compound & case & method & remark & result \\
\hline
clean TiN(100) surface & MoCl5 adsorbed on a full inhibitor layer of pyrrole (bound by pyrrole → C4H4N* + ½ H2; 3.9 per nm²), A = 1.78 nm² per cell & r2SCAN+rVV10 & - & nearest-neighbour distance from the molecule's Mo to inhibitor N 2.32 Å; shortest distance from the molecule's Cl to the surface's Ti 2.39 Å; height of the precursor's Mo relative to the undisturbed layer's topmost non-H atom -0.4 Å; net molecular charge in the adsorbed state (Bader partitioning) -0.94 e \\
NH$_{2}$/NH-terminated amorphous Si$_{3}$N$_{4}$ (4.3 NH$_{2}$/nm², 4.3 NH/nm²) & MoO2Cl2 adsorbed on a full inhibitor layer of 1,2,4-triazole (bound by triazole + NH2* → C2H2N3* + NH3; 3.4 per nm²), less one molecule per cell,, A = 1.16 nm² per cell & r2SCAN+rVV10 & one patch of a glass that a learned potential made; the slab has a lower form & nearest-neighbour distance from the molecule's Mo to inhibitor N 2.39 Å; height of the precursor's Mo relative to the undisturbed layer's topmost non-H atom 0.5 Å; net molecular charge in the adsorbed state (Bader partitioning) -0.13 e \\